Simulation summary

Calculations on ZrOS in P213 with DFT-r2SCAN yield a VRH Poisson's ratio of 0.320, a v$_L$ (polycrystal) of 6.687 km/s, a transverse elastic wave velocity in the polycrystal of 3.441 km/s and a Debye temperature derived from elastic moduli of 458.9 K.

Calculations on α′-Ag$_3$In in Pm-3m with AM05 yield a VRH Poisson's ratio of 0.372, a v$_L$ (polycrystal) of 3.627 km/s, a transverse elastic wave velocity in the polycrystal of 1.636 km/s and a Debye temperature derived from elastic moduli of 209.1 K.

Calculations on rock salt CeS with DFT-PBE yield a VRH Poisson's ratio of 0.249, a v$_L$ (polycrystal) of 5.006 km/s, a transverse elastic wave velocity in the polycrystal of 2.892 km/s and a Debye temperature derived from elastic moduli of 336.1 K.

Calculations on RuGa in Pm-3m (keeping the RuSi lattice) with DFT-PBEsol yield a VRH Poisson's ratio of 0.317, a v$_L$ (polycrystal) of 6.707 km/s, a transverse elastic wave velocity in the polycrystal of 3.475 km/s and a Debye temperature derived from elastic moduli of 501.3 K.